Simulation summary

According to r2SCAN ΔSCF on HSE06 geometries, an O atom (bonded to 3 Zr at 2.11 to 2.23 Å; 4.4 Å from the defect's centre; 3.6 Å into the amorphous ZrO2 from the other interface) at an O vacancy (charge 0; 4.1 Å into the amorphous ZrO2 from the interface) in a stack of a-ZrO2/a-Al2O3 stack (remark: atoms' shifts narrowly missed their lab check; one small model of the interface; includes a wider rearrangement of the stack) has a core-level O 1s binding-energy shift (relative to the mean line inside the amorphous ZrO2 without the defect) of -0.19 eV.

According to LAK ΔSCF on r2SCAN geometries, an O atom (neighbours Zn at 1.98 Å (which has 4 O), In at 2.11 Å (5 O), In at 2.24 Å (5 O), In at 2.26 Å (5 O); 2.55 Å from the defect) at an O vacancy holding one H (charge -1; as H on metal; the missing O was bonded to 1 In, 1 Ga and 2 Zn; nearest metals Ga at 1.8 Å, Zn at 2.1 Å, In at 2.4 Å, Zn at 2.7 Å and Ga at 3.2 Å) in amorphous multicomponent oxide with In, Ga and Zn cations in a mole ratio of 3:2:1 (remark: not checked against measurements; a learned potential made the glass; it may ionize in a larger cell; metals trap two of the electrons, and in HSE06 such forms are almost never as stable as charge +1; without the cell's charged background, about 0.2 eV higher per unit of positive charge) has a core-level O 1s binding-energy shift (relative to its element's mean in the defect-free film) of 0.01 eV.

At the PBEsol ΔSCF on r2SCAN geometries level, Hf_Y in cubic yttrium oxide (space group Ia-3, cubic) (charge -1, on the Y site with 6 O at 2.25 to 2.33 Å, atom: O with 3 Y at 2.19 to 2.27 Å and 1 Hf at 2.76 Å, 2.8 Å from the defect) (remark: such values missed their lab check) shows a core-level O 1s binding-energy shift (relative to the perfect crystal) of -0.76 eV.

According to LAK ΔSCF on r2SCAN geometries, an O atom (bonded to 4 Al at 1.79 to 2.27 Å; 3.5 Å from the defect's centre; 3.5 Å into the amorphous Al2O3 from the electrode's outer plane) at N on O's site (1.0 Å outside the electrode's outer plane) in a stack of amorphous Al2O3 between Mo(110) electrodes with 6.2 more O per nm² (remark: atoms' shifts narrowly missed their lab check; one small model of the interface; the stack has a lower, rebuilt form; includes a wider rearrangement of the stack; atoms move off their sites) has a core-level O 1s binding-energy shift (relative to the same atom without the defect) of -0.24 eV.

At the PBEsol ΔSCF on r2SCAN geometries level, an In_Ga-Ge_Ga pair in β-gallium oxide (charge +1, on the Ga site with 4 O at 1.84 to 1.87 Å and the Ga site with 6 O at 1.94 to 2.07 Å, atom: O with 1 Ge at 1.76 Å, 1 Ga at 1.87 Å and 1 In at 2.13 Å, 1.8 Å from the defect) (remark: such values missed their lab check) shows a core-level O 1s binding-energy shift (relative to the same site in the perfect crystal) of 0.96 eV and a core-level O 1s binding-energy shift (relative to the mean over O's sites in the perfect crystal) of 1.07 eV.

According to PBEsol ΔSCF on HSE06 geometries, an O atom (bonded to 2 Si at 1.64 to 1.66 Å with an angle of 139°; 2.0 Å from the defect's centre; 0.1 Å into the Si from the Si/SiO2 interface at the channel's lower face) at a Si dangling bond (backed by two Si and one O) with added F (charge 0; 0.2 Å into the amorphous SiO2 from the Si/SiO2 interface at the channel's lower face) in a stack of Si(001)/nitrided SiO2/HfO2 stack (remark: atoms' shifts narrowly missed their lab check; one small model of the interface; includes this model's interface dipole) has a core-level O 1s binding-energy shift (relative to the mean line inside the amorphous SiO2 on the channel's upper face without the defect) of -0.71 eV, an initial-state part of the O 1s shift (relative to the mean line inside the amorphous SiO2 on the channel's upper face without the defect) of 0.22 eV and a final-state (screening) part of the O 1s shift (relative to the mean line inside the amorphous SiO2 on the channel's upper face without the defect) of -0.93 eV.

According to r2SCAN ΔSCF on HSE06 geometries, an O atom (bonded to 3 Al at 1.73 to 1.90 Å; 2.2 Å from the defect's centre; 2.4 Å into the amorphous Al2O3 from the interface) at an O vacancy (charge 0; 1.9 Å into the amorphous Al2O3 from the interface) in a stack of amorphous-Al2O3/bixbyite-In2O3(001) stack (remark: atoms' shifts narrowly missed their lab check; one small model of the interface) has a core-level O 1s binding-energy shift (relative to the same atom without the defect) of -0.17 eV.

At the HSE06 ΔSCF level, an O atom (bonded to 3 Al at 1.78 to 1.88 Å; 2.6 Å from the defect's centre; 5.4 Å into the amorphous Al2O3 from the interface) at an O vacancy (charge -2; 5.2 Å into the amorphous Al2O3 from the interface) in a stack of a-Al2O3/a-SiO2 stack (remark: atoms' shifts narrowly missed their lab check; one small model of the interface) shows a core-level O 1s binding-energy shift (relative to the mean line inside the amorphous Al2O3 without the defect) of -0.83 eV.

At the LAK ΔSCF on r2SCAN geometries level, an O atom (neighbours Ga at 1.83 Å (which has 4 O), Ga at 1.85 Å (4 O), Zn at 2.14 Å (4 O); 3.19 Å from the defect) at an O vacancy (charge 0; the missing O was bonded to 1 In and 2 Zn; nearest metals Zn at 1.9 Å, Zn at 2.0 Å, Ga at 2.7 Å, In at 2.7 Å and Zn at 3.5 Å) in amorphous multicomponent oxide with In, Ga and Zn cations in a mole ratio of 1:1:2 (remark: not checked against measurements; a learned potential made the glass) shows a core-level O 1s binding-energy shift (relative to its element's mean in the defect-free film) of 0.39 eV.

According to PBEsol ΔSCF on r2SCAN geometries, a Cu_i-Ca_Hf pair in monoclinic hafnium oxide (charge -3, atom: O with 2 Hf at 2.05 to 2.06 Å, 1 Cu at 2.07 Å, 1 Ca at 2.28 Å and 1 O at 2.51 Å, 2.1 Å from the defect) (remark: such values missed their lab check) has a core-level O 1s binding-energy shift (relative to the same site in the perfect crystal) of -1.24 eV and a core-level O 1s binding-energy shift (relative to the mean over O's sites in the perfect crystal) of -1.48 eV.

At the r2SCAN ΔSCF level, the O atom (of those within 4 Å) whose 1s level changes most at interstitial H (charge -1) in amorphous ternary oxide containing gallium and zinc in a mole ratio of 5 to 1 (remark: not checked against measurements; a learned potential made the glass; without the cell's charged background, about 0.2 eV higher per unit of positive charge; some sites include a lasting rearrangement of the glass; most sites probably have a lower form) shows a core-level O 1s binding-energy shift (relative to its element's mean in the defect-free film, mean over 32 sites) of -0.48 eV, a core-level O 1s binding-energy shift (relative to its element's mean in the defect-free film, lowest of 32 sites) of -1.41 eV, a core-level O 1s binding-energy shift (relative to its element's mean in the defect-free film, highest of 32 sites) of 0.80 eV, a core-level O 1s binding-energy shift (relative to its element's mean in the defect-free film, mean over the 8 sites where it's bonded to 2 Ga and 1 Zn) of -0.73 eV, a core-level O 1s binding-energy shift (relative to its element's mean in the defect-free film, mean over the 18 sites where it's bonded to 3 Ga) of -0.35 eV and a core-level O 1s binding-energy shift (relative to its element's mean in the defect-free film, mean over the 4 sites where it's bonded to 3 Ga and 1 Zn) of -0.26 eV.

At the r2SCAN ΔSCF on HSE06 geometries level, an O atom (bonded to 1 N at 1.54 Å and 2 Al at 1.77 to 1.84 Å; bonded to the added N; 5.1 Å into the amorphous Al2O3 from the interface) at an O vacancy with added N (charge +1; 5.3 Å into the amorphous Al2O3 from the interface) in a stack of amorphous Al2O3 on amorphous InGaZn4O7 (remark: atoms' shifts narrowly missed their lab check; one small model of the interface) shows a core-level O 1s binding-energy shift (relative to the same atom without the defect) of 2.23 eV.

At the r2SCAN ΔSCF on HSE06 geometries level, an O atom (bonded to 2 Si at 1.62 to 1.65 Å with an angle of 146°; 3.3 Å from the defect's centre; 0.7 Å into the amorphous SiO2 from the interface) at a Si dangling bond (backed by two Si and one Ge) with added F (charge 0; 0.3 Å into the Si0.75Ge0.25 from the interface) in a stack of SiO2 on strained Si0.75Ge0.25(110) lattice-matched in plane to Si (remark: atoms' shifts narrowly missed their lab check; one small model of the interface) shows a core-level O 1s binding-energy shift (relative to the same atom without the defect) of -0.07 eV.

At the HSE06 ΔSCF level, an O atom (bonded to 2 Si at 1.62 to 1.64 Å with an angle of 140°; 2.6 Å from the defect's centre; 5.1 Å into the amorphous SiO2 from the other interface) at an O vacancy (charge 0; 5.6 Å into the amorphous SiO2 from the interface) in a stack of SiO2-on-silicon system with (111) substrate orientation (remark: atoms' shifts narrowly missed their lab check; one small model of the interface) shows a core-level O 1s binding-energy shift (relative to the same atom without the defect) of -0.33 eV.

According to r2SCAN ΔSCF on HSE06 geometries, an O atom (bonded to 1 Ga at 1.83 Å, 1 Zn at 1.84 Å and 1 In at 2.16 Å; 3.7 Å from the defect's centre; 1.8 Å into the amorphous In3GaZn2O8 from the interface) at an In vacancy with added H (charge 0; 1.7 Å into the amorphous In3GaZn2O8 from the interface) in a stack of a-Al2O3/a-In3GaZn2O8 stack (remark: atoms' shifts narrowly missed their lab check; one small model of the interface) has a core-level O 1s binding-energy shift (relative to the mean line inside the amorphous In3GaZn2O8 without the defect) of -0.64 eV.

At the r2SCAN ΔSCF level, an O atom (bonded to 4 Hf at 2.11 to 2.37 Å; 3.7 Å from the defect's centre; 4.3 Å into the monoclinic HfO2(001) from the electrode's outer plane) at H on O's site (1.6 Å into the monoclinic HfO2(001) from the electrode's outer plane) in a stack of monoclinic HfO2(001) film with Ti3AlC(001) top and bottom electrodes (remark: atoms' shifts narrowly missed their lab check; one small model of the interface; the stack's own moments are left out) shows a core-level O 1s binding-energy shift (relative to the same atom without the defect) of -0.38 eV.